Calculated properties

r²SCAN gives TlSbS2 (space group Cm) a density of 6.15 g/cm³, an energy above competing phases of 55 meV/atom and a cohesive energy of 2.98 eV/atom. In the lab, TlSbS2 (weissbergite, P-1) shows a density of 5.79 g/cm³.
r²SCAN+rVV10 gives IBrCl (space group P21/c) a density of 4.06 g/cm³, an energy above competing phases of 48 meV/atom and a cohesive energy of 1.56 eV/atom.
r²SCAN predicts that Li2GeO3 (space group P61) has a density of 3.56 g/cm³ and a cohesive energy of 4.71 eV/atom. Measurements on Li2GeO3 (Cmc21) find a density of 3.5 g/cm³ (single crystal, 293 K, ultrasonic velocity).
r²SCAN+rVV10 gives AgLi3B4 (space group P-6m2) a density of 3.38 g/cm³, a cohesive energy of 4.24 eV/atom and a states at Fermi level of 0.233 per eV per atom.
r²SCAN gives Li3(N3)Cl2 (space group C2/m) a density of 1.91 g/cm³ and an energy above competing phases of 33 meV/atom.
r²SCAN+rVV10 predicts that Bi2PbK (space group P4/mmm) has a density of 8.76 g/cm³, an energy above competing phases of 82 meV/atom, a cohesive energy of 2.47 eV/atom and a states at Fermi level of 0.45 per eV per atom.
r²SCAN+rVV10 gives AgCO2 (space group P21/c) a density of 5.42 g/cm³, an energy above competing phases of 177 meV/atom and a cohesive energy of 5.01 eV/atom.
r²SCAN gives TaSb (space group P-6m2) a density of 11.96 g/cm³, an energy above competing phases of 225 meV/atom, a cohesive energy of 5.23 eV/atom and a states at Fermi level of 0.15 per eV per atom.
r²SCAN predicts that Pt2TiLi (space group Fm-3m) has a density of 12.90 g/cm³, an energy above competing phases of 40 meV/atom, a cohesive energy of 5.29 eV/atom and a states at Fermi level of 0.60 per eV per atom.
r²SCAN predicts that Nb2MoSnH2 (space group P42/mmc) has a density of 8.64 g/cm³, an energy above competing phases of 92 meV/atom, a cohesive energy of 4.53 eV/atom and a states at Fermi level of 0.40 per eV per atom.
r²SCAN gives Fe3Si (space group Pm-3m) a density of 6.98 g/cm³, a cohesive energy of 4.87 eV/atom and a states at Fermi level of 0.48 per eV per atom. When Fe3Si (Fm-3m) is measured, the density is 7.191 g/cm³ (single crystal, 293 K).
r²SCAN+D4 gives SbOBr (space group Pmn21) a density of 5.77 g/cm³ and an energy above competing phases of 32 meV/atom.
r²SCAN predicts that IrMg2H6 (space group Fm-3m) has a density of 5.63 g/cm³, an energy above competing phases of 113 meV/atom, a cohesive energy of 3.02 eV/atom and a states at Fermi level of 0.27 per eV per atom.
r²SCAN gives CsBiO2 (space group C2/c) a density of 6.32 g/cm³ and a cohesive energy of 3.60 eV/atom.
r²SCAN predicts that CdPd3 (space group I4/mmm) has a density of 11.30 g/cm³, an energy above competing phases of 5 meV/atom, a cohesive energy of 3.64 eV/atom and a states at Fermi level of 0.94 per eV per atom.
r²SCAN gives YBe2 (space group Fd-3m) a density of 3.89 g/cm³, an energy above competing phases of 220 meV/atom, a cohesive energy of 3.83 eV/atom and a states at Fermi level of 0.35 per eV per atom.
rev-vdW-DF2 gives InCsCl3 (space group Fm-3m) a density of 3.57 g/cm³ and an energy above competing phases of 5 meV/atom.
r²SCAN+rVV10 predicts that Ba2MgH6 (space group P-3m1) has a density of 4.05 g/cm³, an energy above competing phases of -28 meV/atom and a cohesive energy of 2.85 eV/atom.
r²SCAN gives Cu3Y3Sb4 (space group I-43d) a density of 7.16 g/cm³, an energy above competing phases of 8 meV/atom and a cohesive energy of 4.25 eV/atom.
r²SCAN+rVV10 predicts that BiSeI (space group Pmmn) has a density of 6.40 g/cm³, an energy above competing phases of 45 meV/atom and a cohesive energy of 2.68 eV/atom. Measurements on BiSeI (Pnma) find a density of 7.16 g/cm³ (298 K, X-ray).
r²SCAN+rVV10 gives Mg2BaP2 (space group P-3m1) a density of 3.31 g/cm³, an energy above competing phases of -120 meV/atom and a cohesive energy of 3.72 eV/atom.
r²SCAN predicts that Mg2Ca (space group Fd-3m) has a density of 1.73 g/cm³, an energy above competing phases of -50 meV/atom, a cohesive energy of 1.96 eV/atom and a states at Fermi level of 0.60 per eV per atom.
r²SCAN+rVV10 predicts that AcLa3Te2 (space group I4mm) has a density of 7.55 g/cm³, an energy above competing phases of 41 meV/atom, a cohesive energy of 4.78 eV/atom and a states at Fermi level of 0.90 per eV per atom.
r²SCAN predicts that PtTi2Sc (space group P42/mmc) has a density of 8.12 g/cm³, an energy above competing phases of 138 meV/atom, a cohesive energy of 5.37 eV/atom and a states at Fermi level of 0.76 per eV per atom.